We ran r²SCAN+rVV10 on AlScMg2Se5 in P-3m1 and found that its E_f is -1.5 eV atom⁻¹.

When VRbO3 in Pbcm is calculated with DFT (PBE), the E_f is -2.4 eV atom⁻¹.